Simulation summary

| crystal | space group | method | result |
|---|---|---|---|
| Ni4Co8PdPt3 | P3m1 | PET-OMat-S (machine-learned potential) | C44 70.32 GPa; highest Γ-point phonon frequency of the simulation cell 288.2 cm⁻¹; mixing energy relative to NiCo2Pd and NiCo2Pt in the P3m1 structure -1.155 meV per atom; ν_VRH 0.305; longitudinal sound speed in the polycrystalline material 5.212 km s⁻¹; polycrystalline transverse sound velocity 2.761 km s⁻¹ |
| AuBi2As | #160 | PET-OMAD-S (machine-learned potential) | C44 27.75 GPa; ν_VRH 0.390 |
| IrCoGa2 | #123 | PET-OMat-S (machine-learned potential) | C44 76.34 GPa; ν_VRH 0.333; longitudinal sound speed in the polycrystalline material 4.785 km s⁻¹; polycrystalline transverse sound velocity 2.397 km s⁻¹; θ_D from the mean sound velocity 339.1 K |
| Cs2WOBrCl4 | #107 | PET-MAD-S 1.6 (machine-learned potential) | C44 7.91 GPa; highest Γ-point phonon frequency of the simulation cell 989.5 cm⁻¹; mixing energy relative to Cs2WOBr5 and Cs2WOCl5 in the I4mm structure 3.777 meV per atom; ν_VRH 0.233; longitudinal sound speed in the polycrystalline material 2.222 km s⁻¹; polycrystalline transverse sound velocity 1.311 km s⁻¹ |